First-principles data

compound, case, theory, remark, closest Si(ads)–Rh(surf) contact [Å], closest H(ads)–Rh(surf) contact [Å], closest I(ads)–Rh(surf) contact [Å], longest Si-H bond length in the adsorbate [Å], adsorbate Si–I bond length [Å]
"SiH2I on the Si-terminated RhSi(011) surface (MnP type, axes b < a < c) with a precoverage of 20.2 Rh per nm²", slab cell with a surface area of 1.58 nm², rev-vdW-DF2, an adsorbed state may be short-lived, 2.25, 1.71, 2.66, 1.73, 2.64